Calculated properties

With r²SCAN, we obtain for monoclinic CsRbLi$_{2}$Zn$_{2}$S$_{4}$ (C2, no. 5) a D$_{calc}$ of 3.557 g cm⁻³, an average nearest-neighbor distance ⟨d$_{NN}$⟩ of 2.603 Å, an a-axis lattice constant of 7.407 Å, a b-axis lattice constant of 11.46 Å, a c of 6.341 Å and an interaxial angle β in the conventional cell of 121.5 deg.

With GGA-PBEsol, we obtain for tetragonal Ti$_{5}$Rh$_{3}$ (P4/mmm, no. 123) an electronic density of states near the Fermi level (within about 0.2 eV) of 0.781 states/eV per atom, a polycrystalline shear modulus in the Voigt-Reuss-Hill approximation of 66.00 GPa, a Hill-averaged Young's modulus of 176.5 GPa, an elastic stiffness coefficient c$_{11}$ of 239.7 GPa, an elastic stiffness coefficient c$_{12}$ of 160.0 GPa and an elastic stiffness coefficient c$_{13}$ of 145.5 GPa.

Calculations on triclinic TiSe$_{2}$Cl$_{2}$ (P$\bar{1}$, no. 2) (on the lattice of ZrSe2Cl2) with rVV10 yield a computed direct band gap of 0.696 eV.

With r2SCAN+D3(BJ), we obtain for trigonal Se (P3121) (+3% uniaxial strain along [0001], other dimensions held) an energy difference ΔE with respect to the unstrained lattice of 6.691 meV per atom and a uniaxial stress σ (positive in tension) of 2.613 GPa.

With TM, we obtain for Ta3VW2C3 (P3m1) an electronic density of states near the Fermi level (within about 0.2 eV) of 0.404 states/eV per atom.

With WC, we obtain for cubic MgO$_{2}$ a mean atomic volume of 10 Å^3/atom.

With r²SCAN, we obtain for triclinic OsSi$_{4}$P$_{4}$ (P1, no. 1) a longest P–neighbour distance in the first coordination sphere of 2.456 Å.

With GGA-PBEsol, we obtain for tetragonal Ag$_{2}$La$_{3}$In (P4/mmm, no. 123) an elastic stiffness coefficient c$_{44}$ of 25.50 GPa, a ħω_p (directional average) of 3.687 eV, a basal-plane Drude plasma energy ħω_p of 3.836 eV, an intraband plasma frequency ω$_{p}$ (E ∥ c) of 3.368 eV, a directionally averaged resistivity–mean free path product of 14.79 10⁻¹⁶ Ω m² and a ρλ figure of merit for basal-plane transport of 13.99 10⁻¹⁶ Ω m².

With GGA-PBEsol, we obtain for trigonal Sn$_{2}$GeSTe$_{2}$ (P3m1, no. 156) (at 4 GPa) a mean atomic volume of 25 Å^3/atom.

With WC, we obtain for cubic Mo$_{6}$PtCu (Pm$\bar{3}$, no. 200) a computed band gap E$_{g}$ of 0.0 eV.

Calculations on Hg4ZnSe2Te3 (R3m) with PET-OMat-S+D3(BJ) (machine-learned potential) (remark: without LO-TO splitting) yield an ω$_{max}$(Γ) of 177 1/cm.

With r²SCAN, we obtain for monoclinic Mg$_{4}$InGaAs$_{2}$N$_{8}$ (Pm, no. 6) (on the lattice of Mg4InGaSb2N8) a lowest Γ-point phonon frequency excluding acoustic modes (imaginary reported as negative) of 117.0 1/cm, an average ε$_{∞}$ of 5.159 and a n$_{avg}$ (long-wavelength limit, mean over directions) of 2.271.

With r²SCAN, we obtain for tetragonal CoCu$_{5}$ (P4/mmm, no. 123) (+1.5% uniaxial strain along [001]) a lowest Γ-point phonon frequency excluding acoustic modes (imaginary reported as negative) of 85.27 1/cm.

Calculations on cubic Cd$_{3}$GeN (Pm$\bar{3}$m, no. 221) with PET-MAD-S 1.6 (machine-learned potential) yield a mean atomic volume of 19 Å^3/atom.

Calculations on triclinic Cu$_{2}$InAlSeS$_{3}$ (P1, no. 1) with GGA-PBEsol yield a computed direct band gap of 0.621 eV.

Calculations on tetragonal HfZr$_{3}$Pd$_{2}$ (P4mm, no. 99) with r²SCAN yield a D$_{calc}$ of 9.277 g cm⁻³, an average nearest-neighbor distance ⟨d$_{NN}$⟩ of 2.888 Å, an a-axis lattice constant of 3.315 Å, a c of 10.83 Å and a ⟨d⟩ from the Pd site to its 12 NNs of 3.035 Å.

With vdW-DF-C09, we obtain for MgYAu2 (Fm-3m) a computed band gap E$_{g}$ of 0.0 eV.

With GGA-PBEsol, we obtain for tetragonal TaCo$_{2}$B$_{2}$ (I4/mmm, no. 139) (-1.5% biaxial strain in the (110) plane) an electronic density of states near the Fermi level (within about 0.2 eV) of 0.561 states/eV per atom, an energy difference ΔE with respect to the unstrained lattice of 9.642 meV per atom and a mean biaxial stress (tension positive) of -11.35 GPa.

Calculations on C40 MoSi$_{2}$ (+2.4% biaxial strain in the (10-10) plane) with GGA-PBEsol yield an energy difference ΔE with respect to the unstrained lattice of 23.29 meV per atom and a mean biaxial stress (tension positive) of 11.27 GPa.

With GGA-PBEsol, we obtain for cubic MgZnIn$_{4}$O$_{8}$ (F$\bar{4}$3m, no. 216) (-0.75% uniaxial strain along [111]) a mean atomic volume of 13 Å^3/atom.

Calculations on tetragonal SrRhGa$_{3}$ (I4mm, no. 107) with HSE06 yield a lowest Γ-point phonon frequency excluding acoustic modes (imaginary reported as negative) of 83.37 1/cm.

Calculations on ZnN2F2 (C2/m) with r2SCAN+D3(BJ) yield a mean atomic volume of 14 Å^3/atom.

Calculations on monoclinic ZrTe$_{2}$Cl$_{2}$ (C2/m, no. 12) with vdW-DF3-opt1 yield a mean atomic volume of 27 Å^3/atom.

With MACE-MPA-0 (machine-learned potential), we obtain for rhombohedral BaNiSn$_{2}$ (R$\bar{3}$m, no. 166) a polycrystalline shear modulus in the Voigt-Reuss-Hill approximation of 26.19 GPa, a Hill-averaged Young's modulus of 66.00 GPa, an elastic stiffness coefficient c$_{11}$ of 90.65 GPa, an elastic stiffness coefficient c$_{12}$ of 25.16 GPa, an elastic stiffness coefficient c$_{13}$ of 32.03 GPa and an elastic stiffness coefficient c$_{33}$ of 58.75 GPa.

Calculations on hexagonal RbY$_{2}$CsS$_{4}$ (P$\bar{6}$m2, no. 187) with BEEF-vdW yield a lowest Γ-point phonon frequency excluding acoustic modes (imaginary reported as negative) of 42.62 1/cm.

With r2SCAN+SOC, we obtain for damiaoite (PtIn$_{2}$) (+3% shear strain between [110] and [001]) an electronic density of states near the Fermi level (within about 0.2 eV) of 0.368 states/eV per atom, a ⟨v$_{F}$⟩ of 11.30 10⁵ m/s, an energy difference ΔE with respect to the unstrained lattice of 2.288 meV per atom and a tangential stress of 1.024 GPa.

With HISS, we obtain for tetragonal MgCoGe (P4/nmm, no. 129) (+0.75% biaxial strain in the (001) plane) an electronic density of states near the Fermi level (within about 0.2 eV) of 0.281 states/eV per atom, an energy difference ΔE with respect to the unstrained lattice of 1.088 meV per atom and a mean biaxial stress (tension positive) of 1.552 GPa.

Calculations on tetragonal Mo$_{2}$IrNi (I4/mmm, no. 139) with HSE06 yield an electronic density of states near the Fermi level (within about 0.2 eV) of 0.549 states/eV per atom and a ⟨v$_{F}$⟩ of 5.179 10⁵ m/s.

With LDA, we obtain for monoclinic BaAs$_{2}$ (P2$_{1}$/m, no. 11) an electronic density of states near the Fermi level (within about 0.2 eV) of 0.180 states/eV per atom.

Calculations on antiperovskite Ca$_{3}$SnO (-3% uniaxial strain along [111]) with r²SCAN yield a lowest Γ-point phonon frequency excluding acoustic modes (imaginary reported as negative) of 111.9 1/cm.

Calculations on Mg3Zn2Se5 (I-4m2) (+1% uniaxial strain along [110]) with HSE06 yield a computed band gap E$_{g}$ of 3.0 eV.

With OFR2, we obtain for tetragonal BaMg$_{2}$InGa (I4mm, no. 107) an electronic density of states near the Fermi level (within about 0.2 eV) of 0.487 states/eV per atom.